Calculated properties

r2SCAN meta-GGA predicts that tetragonal GdCuOSe [P4/nmm, #129] has a mean on site force constant (Gd) of 192 N/m, a mean on site force constant (Cu) of 37 N/m, a mean on site force constant (O) of 175 N/m and a mean on site force constant (Se) of 101 N/m.

r2SCAN meta-GGA predicts that monoclinic RbNaTiO3 [C2/c, #15] has a mean on site force constant (Rb) of 45 N/m, a mean on site force constant (Na) of 70 N/m, a mean on site force constant (Ti) of 482 N/m and a mean on site force constant (O) of 194 N/m.

r2SCAN meta-GGA predicts that t-sodium thiophosphate has a mean on site force constant (Na) of 30 N/m, a mean on site force constant (P) of 371 N/m and a mean on site force constant (S) of 135 N/m.

r2SCAN+U+rVV10 gives triclinic tungsten(III) chloride (WCl3) [P1, #1] a mean on site force constant (W) of 291 N/m and a mean on site force constant (Cl) of 120 N/m.

r2SCAN meta-GGA predicts that orthorhombic dicalcium aluminate (Ca2Al2O5) [Fmmm, #69] has a mean on site force constant (Ca) of 166 N/m, a mean on site force constant (Al) of 364 N/m and a mean on site force constant (O) of 229 N/m.

r2SCAN+U predicts that zinc-blende CoO [F-43m] has a mean on site force constant (Co) of 188 N/m and a mean on site force constant (O) of 203 N/m.

r2SCAN+U gives monoclinic Fe5O8 [C2/m, #12] a mean on site force constant (Fe) of 273 N/m and a mean on site force constant (O) of 199 N/m.

r2SCAN+U gives tetragonal GeVO4 [I-4, #82] a mean on site force constant (Ge) of 563 N/m, a mean on site force constant (V) of 555 N/m and a mean on site force constant (O) of 272 N/m.

r2SCAN meta-GGA predicts that tetragonal Dy2Pd2Cd [P4/mbm, #127] has a mean on site force constant (Dy) of 85 N/m, a mean on site force constant (Pd) of 68 N/m and a mean on site force constant (Cd) of 50 N/m.

r2SCAN meta-GGA predicts that 2H-YCuO2 [P63/mmc] has a mean on site force constant (Y) of 218 N/m, a mean on site force constant (Cu) of 183 N/m and a mean on site force constant (O) of 201 N/m.

r2SCAN meta-GGA predicts that monoclinic BaSrBi2O6 [P21, #4] has a mean on site force constant (Ba) of 90 N/m, a mean on site force constant (Sr) of 95 N/m, a mean on site force constant (Bi) of 301 N/m and a mean on site force constant (O) of 111 N/m.

r2SCAN+rVV10 gives Ba6TeSe2S3 [C2/m] a mean on site force constant (Ba) of 68 N/m, a mean on site force constant (Te) of 74 N/m, a mean on site force constant (Se) of 57 N/m and a mean on site force constant (S) of 56 N/m.

r2SCAN meta-GGA gives InBF4 [Pnma] a mean on site force constant (In) of 23 N/m, a mean on site force constant (B) of 575 N/m and a mean on site force constant (F) of 206 N/m.

r2SCAN meta-GGA gives monoclinic Y2CuB4O10 [P21/c, #14] a mean on site force constant (Y) of 250 N/m, a mean on site force constant (Cu) of 224 N/m, a mean on site force constant (B) of 468 N/m and a mean on site force constant (O) of 340 N/m.

r2SCAN meta-GGA predicts that tetragonal La3Ge6N11 [P4bm, #100] has a mean on site force constant (La) of 160 N/m, a mean on site force constant (Ge) of 458 N/m and a mean on site force constant (N) of 285 N/m.

r2SCAN meta-GGA predicts that rhombohedral PdSnF6 [R-3, #148] has a mean on site force constant (Pd) of 220 N/m, a mean on site force constant (Sn) of 543 N/m and a mean on site force constant (F) of 134 N/m.

r2SCAN meta-GGA gives monoclinic Np(PO4)F [P21/c, #14] a mean on site force constant (Np) of 331 N/m, a mean on site force constant (P) of 978 N/m, a mean on site force constant (O) of 328 N/m and a mean on site force constant (F) of 84 N/m.

r2SCAN meta-GGA gives double half-Heusler Ti2Ni2InSb a mean on site force constant (Ti) of 146 N/m, a mean on site force constant (Ni) of 163 N/m, a mean on site force constant (In) of 166 N/m and a mean on site force constant (Sb) of 197 N/m.

r2SCAN meta-GGA predicts that triclinic IrP2O7 [P-1, #2] has a mean on site force constant (Ir) of 700 N/m, a mean on site force constant (P) of 929 N/m and a mean on site force constant (O) of 374 N/m.

r2SCAN meta-GGA predicts that hexagonal AuIrS2 [P63/mmc, #194] has a mean on site force constant (Au) of 117 N/m, a mean on site force constant (Ir) of 365 N/m and a mean on site force constant (S) of 255 N/m.

r2SCAN+U gives monoclinic KLi3Fe(C2O4)3 [C2/c, #15] a mean on site force constant (K) of 16 N/m, a mean on site force constant (Li) of 60 N/m, a mean on site force constant (Fe) of 180 N/m, a mean on site force constant (C) of 885 N/m and a mean on site force constant (O) of 423 N/m.

r2SCAN meta-GGA predicts that monoclinic CuAu2F8 [P21/c, #14] has a mean on site force constant (Cu) of 210 N/m, a mean on site force constant (Au) of 541 N/m and a mean on site force constant (F) of 149 N/m.

r2SCAN+rVV10 gives Sr3As2 [Pnma] a mean on site force constant (Sr) of 68 N/m and a mean on site force constant (As) of 73 N/m.

r2SCAN+rVV10 gives tetragonal CuAlGeTe4 [I-4, #82] a mean on site force constant (Cu) of 64 N/m, a mean on site force constant (Al) of 135 N/m, a mean on site force constant (Ge) of 158 N/m and a mean on site force constant (Te) of 113 N/m.

r2SCAN+rVV10 gives orthorhombic MgHg2S3 [Imm2, #44] a mean on site force constant (Mg) of 111 N/m, a mean on site force constant (Hg) of 70 N/m and a mean on site force constant (S) of 121 N/m.

r2SCAN+rVV10 predicts that tetragonal diindium pentatelluride (In2Te5) [I4/m, #87] has a mean on site force constant (In) of 108 N/m and a mean on site force constant (Te) of 83 N/m.

r2SCAN meta-GGA gives Gd3Al5O12 [Ia-3d] a mean on site force constant (Gd) of 253 N/m, a mean on site force constant (Al) of 375 N/m and a mean on site force constant (O) of 245 N/m.

r2SCAN+rVV10 gives Sr4OBr6 [P63mc] a mean on site force constant (Sr) of 82 N/m, a mean on site force constant (O) of 122 N/m and a mean on site force constant (Br) of 49 N/m.

r2SCAN+rVV10 gives tetragonal ordered Mg0.5Hg0.5Se [P-4m2, #115] a mean on site force constant (Mg) of 96 N/m, a mean on site force constant (Hg) of 70 N/m and a mean on site force constant (Se) of 112 N/m.

r2SCAN+rVV10 predicts that monoclinic Cd2Sn2As3P [C2, #5] has a mean on site force constant (Cd) of 90 N/m, a mean on site force constant (Sn) of 168 N/m, a mean on site force constant (As) of 147 N/m and a mean on site force constant (P) of 154 N/m.

r2SCAN+U+rVV10 gives tetragonal Cs3CoBr5 [I4/mcm, #140] a mean on site force constant (Cs) of 26 N/m, a mean on site force constant (Co) of 139 N/m and a mean on site force constant (Br) of 49 N/m.

r2SCAN+rVV10 gives monoclinic rubidium tetrachloroaurate (RbAuCl4) [C2/c, #15] a mean on site force constant (Rb) of 27 N/m, a mean on site force constant (Au) of 309 N/m and a mean on site force constant (Cl) of 93 N/m.